Calculated properties

Zr substituted for Al at the (211) twin boundary of θ-phase CuAl2, solute on the Al site 1.0 Å away from the interface plane, boundary area of 0.74 nm² per solute atom / r²SCAN (remark: not checked against measurements) / E_seg vs. substitutional solute in bulk CuAl2 (E_seg < 0: segregation favored): -0.18 eV